First-principles data

At the optB88-vdW level, trigonal hafnium tin selenide (Hf2SnSe6) (space group P-3m1) shows an atomic volume of 26.1 Å3/atom.